Calculated properties

an O vacancy near the interface of amorphous HfO2 on monolayer WS2, 3.2 Å into the amorphous HfO2 from interface 1, total charge 0, reaction: among the atoms of the O vacancy + H2, a step that breaks Hf-H and forms Hf-H by RPBE (remark: one path at one site in one model; a more direct path may be much lower; a doubtful saddle; no saddle lies above both ends; not checked against measurements) → ΔETS vs. neutral site + H2(g) 0.07 eV
V_O near the SiO2/4H-SiC interface, polar (0001) and (000-1) faces, 1.2 Å into the amorphous SiO2 from interface 2, the C face, (000-1), of 4H-SiC against SiO2, total charge 0, reaction: among the atoms of Si-Si + H2, a step that breaks H-H and forms Si-H and Si-H by r2SCAN (remark: one path at one site in one model; a more direct path may be much lower; not checked against measurements) → ΔETS vs. neutral site + H2(g) 0.80 eV
O vacancy in the vicinity of the a-SiO2/a-Hf0.5Zr0.5O2 interface, 0.3 Å into the amorphous Hf0.5Zr0.5O2 from interface 1, total charge 0, reaction: the O vacancy + H2 → 2 H on its cations by RPBE (remark: one path at one site in one model; the H2 is bound to the site; not checked against measurements) → ΔETS vs. neutral site + H2(g) 1.01 eV, energy of the final state with respect to the neutral site plus free H2 -0.09 eV